At the r2SCAN+rVV10 level, F/Rh(111) with 1.3 F atoms nm⁻² adsorbed on the originally clean surface (surface unit cell of 0.75 nm²) (remark: from a provisional projection; its electronic state is in doubt; r2SCAN+rVV10's magnetism here may be an artefact) shows an initial mean ICOHP of intact Rh–Rh backbonds, surface Rh later bonded to 1 added F of -1.27 eV and a mean ICOHP of the intact Rh–Rh back bonds after modification, for surface Rh bonded to 1 added F of -1.19 eV.